Computed values

Calculations on Sc3Fe2Si4 (No. 12) with r2SCAN yield a NN Fe–Si separation of 2.26 Å and a NN Sc–Si separation of 2.76 Å.

Calculations on NaCu2HgF8 (No. 97) with r2SCAN yield a NN Cu–F separation of 1.82 Å, a NN Hg–F separation of 2.37 Å and a NN Na–F separation of 2.38 Å.

Calculations on Sm2Te4O11 (C2/c) with r2SCAN yield an electron occupation of the 5d subshell per samarium atom of 1.2, a centre of gravity of the occupied Sm 5d states with respect to the top of the valence band of -3.24 eV, an electron occupation of the 5s subshell per tellurium atom of 1.3, a centre of gravity of the occupied Te 5s states with respect to the top of the valence band of -8.02 eV, an electron occupation of the 5p subshell per tellurium atom of 1.9 and a centre of gravity of the occupied Te 5p states with respect to the top of the valence band of -4.21 eV.

Calculations on Zr3CoGa5 (P-62m) with r2SCAN yield a formation enthalpy of -0.62 eV/atom.